Computed values

| Formula | Space group | Case | Functional | DOS near EF (about ±0.2 eV) [states/eV per atom] | ⟨vF⟩ [10⁵ m/s] | Direction-averaged Drude plasma frequency [eV] | Product of resistivity and electron mean free path, averaged over directions [10⁻¹⁶ Ω m²] |
|---|---|---|---|---|---|---|---|
| MgZrIrRh | F-43m | on the lattice of MgTiIrRh | DFT (PBEsol) | 0.202 | 4.859 | 2.942 | 34.07 |